DFT results

- InGaZnO4 [P2/m, no. 10], Zn-site vacancy, Ga and Zn ordered in rows, charge +1, spin 1/2, about C1 symmetry, nucleus: In with 6 O at 2.15 to 2.23 Å, 4.69 Å from the atom with the most spin: PBEsol on HSE06 geometries (remark: the state is in doubt; the isotropic part lacks core polarization) isotropic hyperfine coupling constant a_iso for ¹¹⁵In -8.71 MHz, b(¹¹⁵In) (A∥ = a + 2b) 0.31 MHz
- SiFI3 adsorbed on Ni-terminated δ-Ni2Si(100) (axes b < a < c): detailed balance with unit sticking on r²SCAN+rVV10//rev-vdW-DF2 (remark: the same calculation in rev-vdW-DF2 missed its lab check on binding energies) desorption rate constant at 200 °C, log10(k/s⁻¹) -2.7, desorption rate constant at 300 °C, log10(k/s⁻¹) 0.7, desorption rate constant at 400 °C, log10(k/s⁻¹) 3.1
- Co(0001) under 1.5% of biaxial tension: r²SCAN+rVV10 WF 5.0 eV
- amorphous Al2O3 surface with an OH density of 7.2 nm⁻², reaction MoCl5 → MoCl4* + Cl* at a full inhibitor layer of hexafluoroacetylacetone (enol) (bound by Hhfac + OH* → C5HO2F6* + H2O; 2.7 per nm²), less one molecule per cell,, at a gas pressure of 10 Pa, in a 1.11 nm² simulation cell: transition-state theory on r²SCAN+rVV10 (remark: not checked against measurements; one patch of a glass that a learned potential made; the slab has a lower form; with estimated vibrations) log10 A (s⁻¹), reaction from the adsorbed state, 400 °C 11.9, log10 k_fwd (k_fwd in s⁻¹, adsorbed reactant) at 400 °C 6.7